The neutral Ti(Ag) defect in BaAg2TiS4 (space group I222, #23) (32-atom supercell, elemental reference states) was studied in LDA, where its formation enthalpy equals -0.63 eV.
The neutral Cl(Br) defect in Na2BrCl (space group P4/mmm, #123) (32-atom supercell, elemental reference states) was studied in PBE+D4 (remark: doubtful: it includes the strain energy of another functional's geometry), where its formation enthalpy equals -0.37 eV.
Within r2SCAN, the neutral Ge(Si) defect (site 2 of 2) in SnGeSi2O8 (space group Pm, #6) (48-atom supercell, elemental reference states) (remark: doubtful) is found to have a formation enthalpy of 2.89 eV.
Within MACE-MPA-0 (machine-learned potential), a neutral Ti vacancy in HfTiPtSe6 (space group P3m1) (36-atom cell, from the pure elements) (remark: doubtful: it includes the strain energy of another functional's geometry) is found to have a formation enthalpy of 4.66 eV.
The neutral V(O) defect (next to 1 Al and 3 Ga) in Ga2Al2SiO8 (space group C2/m, #12) (39-atom supercell, elemental reference states) was studied in LDA (remark: doubtful: it includes the strain energy of another functional's geometry), where its formation enthalpy equals 6.35 eV.
The neutral O(i) defect in strontium dialuminate (space group C2/c, #15) (24-atom supercell, elemental reference states) was studied in PBEsol, where its formation enthalpy equals 1.01 eV.
Within PET-OMat-S (machine-learned potential), a neutral Cu vacancy in ZrCuSiAs (space group P4/nmm) (32-atom cell, from the pure elements) is found to have a formation enthalpy of 0.13 eV.
Within PBEsol, the neutral V(O) defect (site 1 of 2) in silica (space group P6322, #182) (36-atom supercell, O-rich conditions) (remark: doubtful: the cell's symmetry or starting geometry may have kept it from a lower structure) is found to have a formation enthalpy of 5.18 eV.
The neutral P(As) defect in In4P3As (space group Amm2, #38) (32-atom supercell, elemental reference states) was studied in PBEsol, where its formation enthalpy equals -0.06 eV.
Within r2SCAN, the neutral V(Al) defect in MoAl2 (space group P4/mmm, #123) (Mo-rich chemical potentials, 48 atoms per supercell, biaxial ε_∥ = +0.75% in (001)) is found to have a formation enthalpy of 3.46 eV.
The neutral V(Al) defect (site 2 of 6) in Ti2CoAl3 (space group Pmm2, #25) (48-atom supercell, elemental reference states) was studied in MACE-MPA-0 (machine-learned potential), where its formation enthalpy equals 1.84 eV.
Within PBEsol, the neutral V(W) defect (next to 5 S and 1 Te) in a sheet of W3S5Te (27-atom supercell, elemental reference states) is found to have a formation enthalpy of 6.01 eV.
Within PET-MAD-S 1.6 (machine-learned potential), the neutral N(i) defect in rocksalt zirconium nitride (32-atom supercell, Zr-rich conditions) is found to have a formation enthalpy of 6.95 eV.
Within BLYP, the neutral Cu(Ru) defect in RuCuAl4 (space group R-3m, #166) (24-atom supercell, elemental reference states) (remark: doubtful: it includes the strain energy of another functional's geometry) is found to have a formation enthalpy of 0.49 eV.
The neutral C(N) defect (site 2 of 3) in Nb2Mo2CN3 (space group P3m1, #156) (32-atom supercell, elemental reference states) was studied in MACE-MPA-0 (machine-learned potential), where its formation enthalpy equals 0.50 eV.
A neutral Te vacancy in AgInTe2 (space group I-42d) (32-atom cell, from the pure elements) was studied in r2SCAN+D4 (remark: doubtful: it includes the strain energy of another functional's geometry), where its formation enthalpy equals 2.11 eV.
The neutral Si(i) defect in cobalt disilicide (space group R-3m, #166) (Si-rich chemical potentials, 24 atoms per supercell, biaxial ε_∥ = -2.25% in (111)) was studied in PET-OMat-S (machine-learned potential), where its formation enthalpy equals 2.28 eV.
Within PBEsol, the neutral In(Ga) defect (site 2 of 3) in Cu4InGa3O8 (space group P2/m, #10) (32-atom supercell, elemental reference states) is found to have a formation enthalpy of 1.38 eV.
Within rSCAN, a neutral Ni-on-Co antisite in TiCoNiSi6 (space group P3m1) (36-atom cell, from the pure elements) (remark: doubtful: it includes the strain energy of another functional's geometry) is found to have a formation enthalpy of 0.18 eV.
Within PBE, the neutral V(B) defect (site 3 of 4) in WMoB4 (space group R3m, #160) (24-atom supercell, elemental reference states) (remark: doubtful: it includes the strain energy of another functional's geometry) is found to have a formation enthalpy of 0.04 eV.
Within r2SCAN, the neutral V(Zn) defect (next to 3 S and 1 Te) in Zn4SSeTe2 (space group P3m1, #156) (32-atom supercell, elemental reference states) (remark: doubtful) is found to have a formation enthalpy of 2.77 eV.
Within PBE, the neutral H(i) defect in beta-molybdenum diboride (24-atom supercell, Mo-rich conditions) is found to have a formation enthalpy of 1.03 eV.
A neutral C vacancy (site 2 of 3) in TiTaNbC3 (space group Imm2) (30-atom cell, from the pure elements) was studied in PET-OMAD-S (machine-learned potential), where its formation enthalpy equals 0.61 eV.
The neutral Cd(i) defect in Cd3ZnTe4 (space group P-43m, #215) (32-atom supercell, elemental reference states) was studied in r2SCAN, where its formation enthalpy equals 1.97 eV.
A neutral Pt vacancy in NiAs-type PtBi (space group P63/mmc) (32-atom cell, Pt-rich) was studied in PET-OMat-S (machine-learned potential), where its formation enthalpy equals 0.68 eV.
Within PET-OMat-S (machine-learned potential), a neutral N vacancy (next to 2 Hf and 4 Ti) in HfTi4N5 (space group C2/m) (30-atom cell, from the pure elements) is found to have a formation enthalpy of 3.08 eV.
Within PBE, a neutral Pd-on-Pt antisite in PtPdSi2 (space group Pmn21) (32-atom cell, from the pure elements) is found to have a formation enthalpy of 0.28 eV.
Within PBE+D3, the neutral In(Ga) defect (site 1 of 2) in In2Ga3Sb5 (space group C2, #5) (30-atom supercell, elemental reference states) (remark: doubtful: it includes the strain energy of another functional's geometry) is found to have a formation enthalpy of 0.24 eV.
A neutral Ge vacancy (next to 3 Ge and 1 Si) in GeSi2 (space group C2/m) (72-atom cell, Ge-rich) was studied in rev-vdW-DF2 (remark: doubtful: it includes the strain energy of another functional's geometry), where its formation enthalpy equals 2.08 eV.
A neutral Mn-on-Zr antisite (13-fold site) in Zr6MnTe2 (space group P31m) (27-atom cell, from the pure elements) was studied in PBE, where its formation enthalpy equals 1.49 eV.
The neutral V(Si) defect (site 4 of 5) in SnSi5C6 (space group P3m1, #156) (48-atom supercell, elemental reference states) was studied in SevenNet-l3i5 (machine-learned potential), where its formation enthalpy equals 6.80 eV.
The neutral V(Se) defect (site 1 of 3) in WMoSSe3 (space group P3m1, #156) (24-atom supercell, elemental reference states) was studied in LDA (remark: doubtful: it includes the strain energy of another functional's geometry), where its formation enthalpy equals 3.10 eV.